DFT results

formula; space group; method; remark; top zone-centre optical mode [1/cm]
Rb3NaAg2Bi2; Pm, #6; PBEsol; without LO-TO splitting; 172
Ba2Au3Sn4As; P-4m2, #115; PBEsol; without LO-TO splitting; 160
SrZnSSe; R3m; PBEsol; without LO-TO splitting; 234
La2PtSb2; P63/mmc; SevenNet-l3i5 (machine-learned potential); without LO-TO splitting; 160
Ag2In4BiSbSe4; C222, #21; PET-MAD-S 1.6+D3(BJ) (machine-learned potential); without LO-TO splitting; 198
PtCo3; Pm-3m; EAM (force field); without LO-TO splitting; 278
HfTa2WC3; R3m, #160; PET-OMat-S (machine-learned potential); without LO-TO splitting; 697
PbCd4Se5; I-4, #82; PBEsol; without LO-TO splitting; 185